Within transition-state theory on rev-vdW-DF2//r2SCAN+rVV10 (no better than guessing on published processes), the initial uptake of bis(cyclopentadienyl)ruthenium after the inhibitor butanal (100 Pa; a full layer wherever it stays) on bare Ru(0001) versus amorphous SiO2 with 4.1 OH per nm² (precursor at 10 Pa) (remark: this method missed its lab check on sticking probabilities; first steps on ideal surfaces, not a film's selectivity; one patch of a glass that a learned potential made; the slab has a lower form; this approach missed its lab check on selectivity; uptake on Ru(0001) may be too high) is found to have a log10(R_Ru(0001)/R_SiO2) for uptake at 150 °C of -0.3, a log10(R_Ru(0001)/R_SiO2) for uptake at 250 °C of -1.2 and a log10(R_Ru(0001)/R_SiO2) for uptake at 350 °C of -1.7.